Computed values

am-InGaZnO₄, O atom (of a hydroxyl; neighbours Ga at 1.87 Å (which has 5 O), In at 2.10 Å (6 O); H at 0.995 Å; 1.0 Å from the defect) at interstitial H (charge +1; as a hydroxyl; nearest metals Ga at 2.3 Å, In at 2.6 Å, Ga at 2.6 Å, Zn at 2.7 Å and Ga at 2.9 Å) / LAK ΔSCF on r2SCAN geometries (remark: a learned potential made the glass; without the cell's charged background, about 0.2 eV higher per unit of positive charge) / O 1s BE shift vs. mean O BE of the defect-free film 1.66 eV